Simulation summary

compound, space group, functional, remark, heat of formation [eV per atom]
GaRhTh, P-62m, DFT (LDA), doubtful: it includes the strain energy of another functional's geometry, -0.89